formula & space group & system & theory & remark & result \\
\hline
LiTiPtIn & F-43m & - & HSE06 & - & CBM effective mass 2.20 m₀ \\
Rh5Cd & P4/mmm & - & HSE06 & - & average DOS within approximately ±0.2 eV of the Fermi level 0.851 states/eV per atom; Voigt–Reuss–Hill shear modulus 111.6 GPa; Hill-averaged Young's modulus 287.7 GPa; elastic stiffness coefficient c11 404.4 GPa; elastic stiffness coefficient c12 120.4 GPa; elastic stiffness coefficient c13 164.8 GPa \\
MnZnSn & P4/nmm & - & PBEsol & not the ground state & min. optical phonon freq. at Γ (imag. as negative) 86.30 cm-1 \\
τ-manganese aluminum & P4/mmm & uniaxial [100] strain of +1%, laterally clamped & r2SCAN & - & min. optical phonon freq. at Γ (imag. as negative) 275.5 cm-1 \\
GaAlPAs & R3m & -2% uniaxial strain parallel to [0001] & rSCAN & - & strain energy per atom 4.208 meV/atom; σ (uniaxial, tension positive) -3.097 GPa \\
InZnF3 & Pm-3m & - & PET-MAD-S 1.6 (machine-learned potential) & - & longitudinal wave velocity of the polycrystalline aggregate 4.698 km s⁻¹; polycrystalline transverse sound velocity 2.270 km s⁻¹; Debye temperature from elastic wave velocities 315.5 K \\
MoFe2Al & Fm-3m & - & PBEsol & not the ground state; without LO-TO splitting & highest-frequency Γ mode without LO–TO splitting 356 cm-1 \\
BeCN2 & I-42d & at 3 GPa & PET-OMat-S (machine-learned potential) & - & lattice thermal conductivity at 300 K, averaged over x, y and z 22.79 W/mK; in-plane (⊥ c) lattice thermal conductivity at 300 K 19.01 W/mK; c-axis lattice thermal conductivity at 300 K 30.33 W/mK; average κL at 300 K (isotopically pure) 22.82 W/mK \\